Relaxed structures from a DFT study of interstitial Zn at the Al core of the 30° Shockley partial in AlP (F-43m)

They can include metastable forms and reference structures, such as a clean host or a free molecule. Learned potentials proposed many of the starting structures, and made any amorphous part.

The defect in the perfect supercell (Al288P288Zn, charge -2), relaxed in r2SCAN:
577
Lattice="20.1282 -18.9771 0 20.1282 18.9771 0 0 0 15.4947" pbc="T T T"
P 20.131 -16.59 0.001
Al 22.364 -15.807 0.001
P 15.653 -13.426 0.002
P 22.359 -13.436 0.001
Al 17.89 -12.642 0.001
Al 24.595 -12.649 0
P 11.178 -10.27 0
P 17.888 -10.269 0.001
P 24.587 -10.278 0.003
Al 13.415 -9.482 0
Al 20.126 -9.482 0
P 13.417 -7.11 0
P 20.126 -7.11 0
P 26.819 -7.12 0.01
Al 8.942 -6.321 0
Al 15.653 -6.32 0
Al 22.366 -6.322 -0.001
Al 29.054 -6.324 0.018
P 8.945 -3.95 0
P 29.087 -3.951 0.005
P 15.656 -3.949 0
P 22.368 -3.949 -0.001
P 35.81 -3.887 0.007
Al 4.469 -3.16 -0.001
Al 11.18 -3.159 0
Al 17.893 -3.158 0
P 4.471 -0.79 0.001
P 11.181 -0.79 0.001
P 17.893 -0.788 0
P 24.605 -0.787 -0.001
P 31.311 -0.76 0.014
Al 6.705 -0.002 0.001
Al 13.417 0.003 -0.001
Al 20.129 0.006 -0.001
Al 33.549 0.024 0
P 6.702 2.365 0.001
P 13.416 2.369 -0.001
P 20.126 2.377 0
P 26.837 2.376 -0.001
P 33.545 2.397 0.004
Al 15.653 3.161 0.005
Al 22.362 3.17 0
Al 29.074 3.17 -0.001
Al 35.782 3.178 0
P 15.654 5.522 0.009
P 22.36 5.541 0
P 29.07 5.544 0
Al 11.164 6.302 0.013
Al 17.882 6.331 0.005
Al 24.595 6.332 -0.001
Al 31.306 6.334 0
P 11.138 8.653 0.016
P 17.896 8.696 0.017
P 24.596 8.703 0
Al 20.121 9.5 0.003
Al 26.831 9.495 0
P 13.447 11.837 0.047
P 20.14 11.87 0.011
P 26.836 11.866 0
Al 22.365 12.659 0.007
P 22.367 15.03 -0.001
Al 17.906 15.845 0.012
Al 19.006 -15.808 1.937
P 19.005 -13.435 1.938
P 25.715 -13.44 1.937
Al 14.533 -12.642 1.938
Al 21.242 -12.647 1.938
P 14.532 -10.27 1.938
P 21.239 -10.275 1.939
P 27.942 -10.278 1.938
Al 10.059 -9.481 1.937
Al 16.77 -9.482 1.937
Al 23.477 -9.485 1.939
P 10.062 -7.11 1.937
P 16.771 -7.11 1.937
P 23.472 -7.113 1.941
P 30.187 -7.125 1.936
Al 12.298 -6.32 1.936
Al 19.009 -6.321 1.937
Al 25.712 -6.327 1.94
Al 32.416 -6.314 1.937
P 25.722 -3.951 1.938
P 5.591 -3.949 1.937
P 12.301 -3.95 1.937
P 19.012 -3.949 1.936
P 32.438 -3.941 1.932
Al 7.825 -3.159 1.937
Al 14.537 -3.158 1.937
Al 21.25 -3.158 1.936
Al 27.965 -3.163 1.933
Al 34.684 -3.148 1.937
P 1.119 -0.786 1.937
P 7.828 -0.789 1.938
P 14.537 -0.789 1.937
P 21.247 -0.786 1.936
P 27.959 -0.785 1.938
P 34.661 -0.773 1.937
Al 3.352 0.003 1.938
Al 10.063 0.003 1.938
Al 16.775 0.003 1.938
Al 23.486 0.004 1.935
Al 30.196 0.018 1.941
Al 36.899 0.002 1.932
P 3.353 2.376 1.938
P 10.064 2.371 1.937
P 16.775 2.37 1.941
P 23.482 2.377 1.936
P 30.187 2.391 1.942
P 36.899 2.381 1.937
Al 5.589 3.166 1.937
Al 12.304 3.163 1.939
Al 19.009 3.169 1.939
Al 25.719 3.167 1.936
Al 32.425 3.175 1.939
P 12.305 5.525 1.941
P 19.007 5.538 1.94
P 25.715 5.54 1.936
P 32.424 5.549 1.939
Al 7.827 6.329 1.933
Al 14.538 6.336 1.939
Al 21.24 6.333 1.938
Al 27.951 6.332 1.937
P 14.517 8.698 1.91
P 21.244 8.704 1.94
P 27.951 8.705 1.937
Al 10.059 9.47 1.941
Al 16.746 9.51 1.928
Al 23.477 9.494 1.939
P 16.759 11.884 1.903
P 23.486 11.865 1.941
Al 18.997 12.654 1.937
Al 25.718 12.656 1.939
P 19.02 15.028 1.939
Al 21.247 15.815 1.938
Al 20.123 -18.975 3.873
P 20.125 -16.6 3.874
Al 22.361 -15.811 3.873
P 15.65 -13.435 3.874
P 22.361 -13.438 3.874
Al 17.886 -12.647 3.874
Al 24.599 -12.648 3.873
P 11.177 -10.269 3.874
P 17.885 -10.274 3.874
P 24.594 -10.276 3.875
Al 13.414 -9.482 3.874
Al 20.122 -9.484 3.874
Al 26.834 -9.485 3.873
P 13.416 -7.11 3.873
P 20.122 -7.112 3.875
P 26.835 -7.113 3.875
Al 8.944 -6.319 3.874
Al 15.653 -6.32 3.873
Al 22.36 -6.321 3.876
Al 29.078 -6.324 3.871
P 29.078 -3.951 3.873
P 8.947 -3.949 3.874
P 15.656 -3.95 3.873
P 22.365 -3.949 3.874
P 35.783 -3.95 3.877
Al 4.471 -3.159 3.875
Al 11.182 -3.157 3.874
Al 17.893 -3.159 3.873
Al 24.605 -3.16 3.873
Al 31.318 -3.161 3.868
P 4.473 -0.786 3.874
P 11.184 -0.788 3.874
P 17.894 -0.79 3.874
P 24.601 -0.786 3.873
P 31.309 -0.784 3.875
P 38.017 -0.786 3.872
Al 6.708 0.006 3.873
Al 13.42 0.003 3.875
Al 20.13 0.006 3.874
Al 26.84 0.003 3.873
Al 33.545 0.007 3.872
P 6.709 2.377 3.874
P 13.42 2.37 3.876
P 20.127 2.376 3.875
P 26.835 2.378 3.874
P 33.542 2.383 3.876
Al 8.946 3.169 3.872
Al 15.655 3.17 3.875
Al 22.363 3.169 3.873
Al 29.07 3.174 3.877
Al 35.78 3.167 3.874
P 8.945 5.539 3.872
P 15.653 5.537 3.876
P 22.361 5.54 3.874
P 29.068 5.546 3.875
Al 11.185 6.332 3.869
Al 17.884 6.341 3.872
Al 24.596 6.332 3.874
Al 31.305 6.336 3.875
P 11.183 8.701 3.877
P 17.877 8.712 3.866
P 24.598 8.703 3.875
Al 13.423 9.491 3.855
Al 20.113 9.497 3.873
Al 26.832 9.496 3.874
P 13.417 11.864 3.865
P 20.123 11.868 3.874
P 26.838 11.867 3.875
Al 15.656 12.653 3.857
Al 22.356 12.656 3.874
P 22.368 15.029 3.876
Al 17.888 15.815 3.868
Al 19.005 -15.813 5.811
P 19.005 -13.438 5.811
P 25.718 -13.437 5.81
Al 14.531 -12.646 5.811
Al 21.242 -12.648 5.81
P 14.531 -10.273 5.81
P 21.239 -10.275 5.81
P 27.955 -10.273 5.81
Al 10.059 -9.48 5.81
Al 16.768 -9.484 5.81
Al 23.478 -9.485 5.81
P 10.064 -7.109 5.81
P 16.768 -7.112 5.81
P 23.479 -7.112 5.81
P 30.194 -7.111 5.81
Al 12.299 -6.319 5.81
Al 19.005 -6.322 5.81
Al 25.721 -6.323 5.81
Al 32.44 -6.327 5.811
P 19.01 -3.95 5.81
P 32.427 -3.951 5.81
P 5.594 -3.949 5.81
P 12.302 -3.949 5.81
P 25.721 -3.949 5.81
Al 7.828 -3.157 5.81
Al 14.539 -3.159 5.81
Al 21.248 -3.158 5.81
Al 27.964 -3.163 5.81
Al 34.665 -3.166 5.811
P 1.116 -0.786 5.811
P 7.829 -0.786 5.81
P 14.54 -0.79 5.81
P 21.247 -0.787 5.81
P 27.955 -0.787 5.81
P 34.661 -0.786 5.811
Al 3.351 0.003 5.811
Al 10.064 0.007 5.81
Al 16.776 0.005 5.811
Al 23.485 0.004 5.81
Al 30.194 0.002 5.811
Al 36.898 0 5.811
P 3.353 2.377 5.81
P 10.064 2.377 5.81
P 16.775 2.373 5.81
P 23.481 2.377 5.81
P 30.188 2.379 5.811
P 36.897 2.377 5.811
Al 5.59 3.168 5.81
Al 12.302 3.171 5.81
Al 19.008 3.174 5.81
Al 25.717 3.168 5.81
Al 32.425 3.171 5.811
P 12.299 5.539 5.81
P 19.004 5.545 5.81
P 25.716 5.541 5.81
P 32.422 5.545 5.81
Al 7.83 6.332 5.81
Al 14.536 6.339 5.81
Al 21.24 6.334 5.811
Al 27.95 6.336 5.81
P 14.529 8.709 5.811
P 21.238 8.705 5.811
P 27.952 8.707 5.81
Al 10.07 9.494 5.811
Al 16.767 9.498 5.811
Al 23.473 9.495 5.811
P 16.762 11.87 5.811
P 23.481 11.867 5.811
Al 18.998 12.653 5.811
Al 25.715 12.656 5.81
P 19.007 15.029 5.811
Al 21.241 15.816 5.81
Al 20.124 -18.975 7.748
P 20.125 -16.6 7.748
Al 22.36 -15.811 7.748
P 15.65 -13.435 7.747
P 22.361 -13.438 7.747
Al 17.886 -12.647 7.747
Al 24.599 -12.648 7.747
P 11.177 -10.269 7.747
P 17.885 -10.274 7.746
P 24.594 -10.276 7.745
Al 13.414 -9.481 7.747
Al 20.122 -9.484 7.746
Al 26.833 -9.485 7.747
P 13.416 -7.11 7.747
P 20.122 -7.112 7.746
P 26.835 -7.113 7.745
Al 8.944 -6.319 7.746
Al 15.653 -6.321 7.748
Al 22.36 -6.321 7.745
Al 29.077 -6.324 7.75
P 29.077 -3.95 7.748
P 8.947 -3.949 7.747
P 15.656 -3.95 7.748
P 22.365 -3.949 7.747
P 35.783 -3.95 7.746
Al 4.472 -3.158 7.745
Al 11.182 -3.158 7.747
Al 17.894 -3.159 7.747
Al 24.605 -3.16 7.748
P 4.473 -0.786 7.746
P 11.183 -0.788 7.746
P 17.894 -0.79 7.747
P 24.601 -0.786 7.747
P 31.309 -0.784 7.746
P 38.017 -0.786 7.75
Al 6.708 0.005 7.747
Al 13.42 0.004 7.745
Al 20.13 0.005 7.747
Al 26.84 0.003 7.748
P 6.709 2.376 7.747
P 13.42 2.37 7.744
P 20.127 2.376 7.746
P 26.835 2.378 7.747
P 33.543 2.383 7.746
Al 8.947 3.17 7.748
Al 15.655 3.17 7.746
Al 22.363 3.169 7.748
Al 29.069 3.174 7.744
Al 35.78 3.168 7.748
P 8.945 5.539 7.749
P 15.653 5.537 7.745
P 22.361 5.54 7.747
P 29.068 5.547 7.745
Al 17.884 6.342 7.749
Al 24.596 6.331 7.747
Al 31.305 6.336 7.746
P 11.184 8.7 7.744
P 24.598 8.703 7.746
Al 20.113 9.497 7.748
Al 26.832 9.496 7.747
P 20.123 11.868 7.748
P 26.838 11.867 7.746
Al 22.356 12.656 7.748
P 22.368 15.029 7.745
Al 31.317 -3.161 7.753
Al 33.545 0.007 7.75
Al 11.185 6.332 7.752
P 17.877 8.712 7.756
Al 13.423 9.491 7.766
P 13.417 11.865 7.756
Al 15.655 12.653 7.765
Al 17.888 15.815 7.754
Al 19.006 -15.808 9.684
P 19.005 -13.435 9.683
P 25.715 -13.44 9.684
Al 14.533 -12.642 9.683
Al 21.242 -12.647 9.683
P 14.532 -10.27 9.683
P 21.239 -10.274 9.682
P 27.942 -10.278 9.683
Al 10.059 -9.481 9.684
Al 16.77 -9.482 9.684
Al 23.477 -9.485 9.683
P 10.062 -7.11 9.684
P 16.771 -7.11 9.684
P 23.472 -7.112 9.68
P 30.187 -7.125 9.684
Al 12.298 -6.32 9.684
Al 19.009 -6.321 9.684
Al 25.712 -6.326 9.68
Al 32.416 -6.314 9.684
P 25.722 -3.95 9.683
P 5.591 -3.949 9.683
P 12.301 -3.95 9.684
P 19.012 -3.949 9.684
P 32.438 -3.941 9.689
Al 7.825 -3.159 9.683
Al 14.537 -3.158 9.684
Al 21.25 -3.158 9.685
Al 27.965 -3.163 9.688
Al 34.685 -3.148 9.686
P 1.119 -0.786 9.684
P 7.828 -0.789 9.683
P 14.537 -0.789 9.684
P 21.248 -0.786 9.684
P 27.959 -0.785 9.682
P 34.661 -0.774 9.685
Al 3.352 0.003 9.683
Al 10.064 0.003 9.683
Al 16.775 0.003 9.682
Al 23.486 0.004 9.686
Al 30.196 0.018 9.68
Al 36.899 0.002 9.69
P 3.353 2.376 9.683
P 10.064 2.371 9.684
P 16.775 2.37 9.68
P 23.482 2.377 9.685
P 30.186 2.391 9.679
P 36.899 2.381 9.685
Al 5.589 3.166 9.684
Al 12.304 3.163 9.682
Al 19.009 3.169 9.682
Al 25.719 3.167 9.685
Al 32.425 3.174 9.682
P 12.305 5.525 9.681
P 19.007 5.538 9.681
P 25.715 5.54 9.685
P 32.424 5.549 9.682
Al 7.827 6.329 9.688
Al 14.538 6.337 9.682
Al 21.24 6.333 9.683
Al 27.951 6.332 9.684
P 14.517 8.698 9.712
P 21.244 8.704 9.681
P 27.951 8.705 9.684
Al 10.059 9.471 9.68
Al 16.746 9.511 9.694
Al 23.477 9.494 9.682
P 16.757 11.885 9.72
P 23.486 11.865 9.68
Al 18.996 12.654 9.686
Al 25.718 12.656 9.682
P 19.02 15.028 9.682
Al 21.247 15.815 9.683
Al 20.135 -18.962 11.624
P 20.132 -16.59 11.62
Al 22.365 -15.807 11.62
P 15.653 -13.426 11.619
P 22.359 -13.436 11.62
Al 17.89 -12.642 11.62
Al 24.595 -12.649 11.621
P 11.178 -10.27 11.62
P 17.888 -10.269 11.62
P 24.588 -10.278 11.618
Al 13.415 -9.482 11.621
Al 20.126 -9.482 11.621
Al 26.827 -9.493 11.623
P 13.416 -7.11 11.621
P 20.126 -7.11 11.621
P 26.818 -7.12 11.61
Al 8.942 -6.321 11.621
Al 15.654 -6.32 11.621
Al 22.365 -6.322 11.621
Al 29.053 -6.324 11.603
P 8.945 -3.95 11.62
P 29.087 -3.95 11.615
P 15.656 -3.949 11.621
P 22.368 -3.949 11.621
P 35.811 -3.887 11.616
Al 4.469 -3.16 11.622
Al 11.181 -3.159 11.62
Al 17.893 -3.158 11.621
Al 24.61 -3.162 11.623
Al 31.323 -3.134 11.622
P 4.471 -0.79 11.62
P 11.182 -0.791 11.62
P 17.893 -0.788 11.621
P 24.605 -0.787 11.622
P 31.311 -0.759 11.607
P 38.035 -0.761 11.625
Al 6.705 -0.002 11.62
Al 13.418 0.003 11.621
Al 20.129 0.006 11.621
Al 26.846 0 11.623
Al 33.549 0.024 11.622
P 6.701 2.365 11.62
P 13.416 2.369 11.622
P 20.126 2.377 11.621
P 26.837 2.376 11.622
P 33.545 2.397 11.617
Al 8.937 3.153 11.622
Al 15.653 3.161 11.616
Al 22.362 3.169 11.621
Al 29.074 3.17 11.622
Al 35.782 3.178 11.621
P 8.928 5.514 11.623
P 15.654 5.522 11.612
P 22.36 5.541 11.622
P 29.07 5.544 11.621
Al 11.164 6.302 11.608
Al 17.883 6.331 11.617
Al 24.595 6.332 11.622
Al 31.306 6.334 11.621
P 11.137 8.652 11.604
P 17.896 8.696 11.605
P 24.596 8.703 11.621
Al 20.121 9.5 11.618
Al 26.831 9.494 11.621
P 13.446 11.836 11.573
P 20.14 11.87 11.611
P 26.836 11.866 11.62
Al 22.365 12.658 11.614
P 22.367 15.03 11.622
Al 17.907 15.845 11.609
Al 13.37 9.455 11.698
Al 15.662 12.717 11.712
Al 19.018 -15.794 13.558
P 25.695 -13.461 13.558
P 19.012 -13.423 13.558
Al 14.534 -12.643 13.558
Al 21.248 -12.64 13.558
P 14.533 -10.27 13.558
P 21.243 -10.269 13.558
P 27.905 -10.327 13.558
Al 10.059 -9.482 13.558
Al 16.77 -9.481 13.558
Al 23.481 -9.484 13.558
P 30.033 -7.168 13.557
P 10.062 -7.11 13.558
P 16.771 -7.11 13.558
P 23.482 -7.111 13.558
Al 12.298 -6.32 13.558
Al 19.009 -6.321 13.558
Al 25.726 -6.326 13.558
Zn 33.815 -5.647 13.561
P 5.592 -3.951 13.558
P 25.73 -3.951 13.558
P 12.3 -3.95 13.558
P 19.012 -3.949 13.558
P 32.431 -3.793 13.557
Al 7.825 -3.16 13.558
Al 14.537 -3.159 13.557
Al 21.25 -3.158 13.558
Al 27.978 -3.17 13.558
Al 34.685 -3.081 13.558
P 1.121 -0.787 13.558
P 7.826 -0.791 13.558
P 14.538 -0.79 13.558
P 21.248 -0.786 13.558
P 27.964 -0.791 13.558
P 34.697 -0.706 13.558
Al 3.351 -0.003 13.558
Al 10.063 0.001 13.557
Al 16.774 0.005 13.558
Al 23.487 0.004 13.558
Al 30.203 0.002 13.558
Al 36.926 0.047 13.558
P 3.346 2.368 13.558
P 10.063 2.367 13.558
P 16.771 2.373 13.558
P 23.482 2.377 13.558
P 30.192 2.382 13.558
P 36.913 2.413 13.558
Al 5.58 3.152 13.558
Al 12.298 3.169 13.558
Al 19.006 3.171 13.558
Al 25.719 3.166 13.558
Al 32.428 3.175 13.558
P 12.296 5.534 13.558
P 19.003 5.541 13.558
P 25.716 5.54 13.558
P 32.424 5.549 13.558
Al 7.801 6.295 13.558
Al 14.55 6.304 13.558
Al 21.238 6.335 13.558
Al 27.952 6.332 13.558
P 14.59 8.652 13.558
P 21.24 8.706 13.558
P 27.951 8.705 13.558
Al 10.024 9.428 13.558
Al 16.808 9.468 13.558
Al 23.474 9.495 13.558
Al 12.16 11.238 13.558
P 16.839 11.829 13.559
P 23.481 11.867 13.558
Al 19.038 12.65 13.558
Al 25.714 12.655 13.558
P 19.01 15.032 13.558
Al 21.24 15.817 13.558
Al 13.371 9.457 15.418
Al 15.665 12.717 15.407
Al 20.134 -18.962 15.492
Al 26.827 -9.494 15.493
Al 24.61 -3.162 15.493
Al 31.323 -3.135 15.493
P 38.034 -0.761 15.491
Al 26.845 0.001 15.493
Al 8.938 3.154 15.493
P 8.928 5.514 15.492
